Compound	Symmetry	Functional	Result
C₂H₆CdO₆	No. 14	r2SCAN+rVV10	average QTAIM charge of Cd 1.43 e; average QTAIM charge of H 0.46 e; average QTAIM charge of C 1.69 e; average QTAIM charge of O -1.26 e
NH4InCl3	P1	r2SCAN+rVV10	average QTAIM charge of N -1.15 e; average QTAIM charge of H 0.49 e; average QTAIM charge of In 1.26 e; average QTAIM charge of Cl -0.69 e
Zr₂PTe	No. 194	DFT (r2SCAN)	average QTAIM charge of Zr 1.57 e; average QTAIM charge of P -1.97 e; average QTAIM charge of Te -1.18 e
ZnAu₃Ag₄	No. 71	DFT (r2SCAN)	average QTAIM charge of Ag 0.10 e; average QTAIM charge of Au -0.31 e; average QTAIM charge of Zn 0.53 e
Ta₂Eu₂O₇	No. 63	DFT (r2SCAN)	average QTAIM charge of Eu 1.72 e; average QTAIM charge of Ta 2.95 e; average QTAIM charge of O -1.34 e
TaAgBaS₄	No. 11	r2SCAN+rVV10	average QTAIM charge of Ag 0.44 e; average QTAIM charge of Ba 1.53 e; average QTAIM charge of Ta 2.04 e; average QTAIM charge of S -1.00 e
Mo₃V₂Ta	No. 123	DFT (r2SCAN)	average QTAIM charge of Ta 0.52 e; average QTAIM charge of V 0.66 e; average QTAIM charge of Mo -0.61 e
InSb3Se6	P21/m	r2SCAN+rVV10	average QTAIM charge of In 1.21 e; average QTAIM charge of Sb 0.99 e; average QTAIM charge of Se -0.69 e
Y6NS5	C2/m	DFT (r2SCAN)	average QTAIM charge of Y 1.74 e; average QTAIM charge of N -2.13 e; average QTAIM charge of S -1.66 e
Bi₂Sr₆AsSe	No. 14	r2SCAN+rVV10	average QTAIM charge of Sr 1.36 e; average QTAIM charge of Bi -2.17 e; average QTAIM charge of As -2.15 e; average QTAIM charge of Se -1.66 e
Cr₃Fe₂O₁₂	No. 60	r2SCAN+U	average QTAIM charge of Fe 2.05 e; average QTAIM charge of Cr 2.25 e; average QTAIM charge of O -0.90 e
hatchite (PbAgTlAs₂S₅)	-	r2SCAN+rVV10	average QTAIM charge of Tl 0.65 e; average QTAIM charge of Ag 0.40 e; average QTAIM charge of Pb 1.12 e; average QTAIM charge of As 0.81 e; average QTAIM charge of S -0.76 e
Ca2IrSi2	P4/mbm	DFT (r2SCAN)	average QTAIM charge of Ca 1.33 e; average QTAIM charge of Ir -1.53 e; average QTAIM charge of Si -0.56 e
AgBaTe₂S₄	No. 121	r2SCAN+rVV10	average QTAIM charge of Ag 0.43 e; average QTAIM charge of Ba 1.50 e; average QTAIM charge of Te 0.68 e; average QTAIM charge of S -0.82 e
ScNiIrSi3	I4/mmm	DFT (r2SCAN)	average QTAIM charge of Sc 1.66 e; average QTAIM charge of Ni -1.20 e; average QTAIM charge of Ir -1.66 e; average QTAIM charge of Si 0.40 e
YCoIn4Ga	P4/mmm	DFT (r2SCAN)	average QTAIM charge of Y 1.48 e; average QTAIM charge of Co -0.51 e; average QTAIM charge of In -0.07 e; average QTAIM charge of Ga -0.67 e
Ti₂S	No. 62	DFT (r2SCAN)	average QTAIM charge of Ti 0.86 e; average QTAIM charge of S -1.71 e
AgSrAs	No. 109	r2SCAN+rVV10	average QTAIM charge of Sr 1.45 e; average QTAIM charge of Ag -0.32 e; average QTAIM charge of As -1.13 e
CrMo₃V₂	No. 65	DFT (r2SCAN)	average QTAIM charge of V 0.66 e; average QTAIM charge of Mo -0.49 e; average QTAIM charge of Cr 0.14 e
Cr₂Ti₃Ge₃	No. 193	DFT (r2SCAN)	average QTAIM charge of Ti 1.11 e; average QTAIM charge of Cr 0.53 e; average QTAIM charge of Ge -1.46 e
La2Pd3PtZn4	P-4m2	DFT (r2SCAN)	average QTAIM charge of La 1.63 e; average QTAIM charge of Pd -0.90 e; average QTAIM charge of Pt -1.08 e; average QTAIM charge of Zn 0.13 e
RuCoAgF₆	No. 163	r2SCAN+U	average QTAIM charge of Ag 0.85 e; average QTAIM charge of Co 1.55 e; average QTAIM charge of Ru 1.79 e; average QTAIM charge of F -0.70 e
AcAsO₄	No. 14	DFT (r2SCAN)	average QTAIM charge of Ac 2.42 e; average QTAIM charge of As 2.81 e; average QTAIM charge of O -1.31 e
Zn₆ScLa₅	No. 71	DFT (r2SCAN)	average QTAIM charge of La 1.09 e; average QTAIM charge of Sc 1.43 e; average QTAIM charge of Zn -1.15 e